Formula & Space group & Case & Method & Remark & Surface energy σ [J m⁻²] \\
\hline
CuGa$_{2}$AsTe$_{2}$ & I-4m2, no. 119 & (100) surface, 10.4 Å thick layer & PBEsol & - & 0.53 \\
Ni2CuAl & I4/mmm & (100) surface, 7.4 Å film & r2SCAN+rVV10 & - & 2.53 \\
AgCu$_{6}$ & Immm, no. 71 & (110) surface, 10.5 Å thick layer & EAM (force field) & - & 1.36 \\
Ti$_{3}$TaGa$_{2}$C$_{2}$ & P3m1, no. 156 & (11-20) surface, 7.6 Å thick layer & PBEsol & - & 2.77 \\
Cu3Au-type TiPt$_{3}$ & - & (311) surface, 3.5 Å thick layer & r2SCAN & - & 2.31 \\
Fe$_{2}$P$_{2}$O$_{7}$ & C2/m, no. 12 & (010) surface, 4.0 Å thick layer & optPBE-vdW & doubtful: it includes the strain energy of another functional's geometry & 0.76 \\
TaWN & P4/nmm, no. 129 & (100) surface, 7.7 Å thick layer & r2SCAN+SOC & - & 3.66 \\
SrCaInN & Cmcm, no. 63 & (001) surface, 7.4 Å thick layer & BEEF-vdW & doubtful: it includes the strain energy of another functional's geometry & 0.56 \\
BaYZn2Ge2 & P-3m1 & (11-20) surface, 4.2 Å film & HSE06 & doubtful: it includes the strain energy of another functional's geometry & 0.94 \\
BaRh2Zn & R-3m & (11-20) surface, 8.8 Å film & r2SCAN & - & 1.14 \\
La$_{6}$RhCo$_{2}$ & P-31m, no. 162 & (11-20) surface, 7.0 Å thick layer & r2SCAN & - & 0.84 \\
RbHgF$_{2}$Br & P2$_{1}$/m, no. 11 & (110) surface, 11.7 Å thick layer & PET-MAD-S 1.6 (machine-learned potential) & - & 0.15 \\